Calculated properties

| Crystal | Case | Method | Remark | Energy of the initial state relative to the neutral site alone and an isolated H atom [eV] | ETS − E(neutral site) − E(free H atom) [eV] | ΔEFS vs. the neutral site and an isolated H atom [eV] |
|---|---|---|---|---|---|---|
| near-interfacial V_O in model 2 of an amorphous HfO2/SiO2 bilayer, both layers amorphous | 5.3 Å into the amorphous SiO2 from interface 1, total charge 0, reaction: Si-Si + a free H atom → Si• + H-Si, or a bridge of H | r²SCAN+rVV10 | one path at one site in one model; not checked against measurements | -0.14 | -0.05 | -1.88 |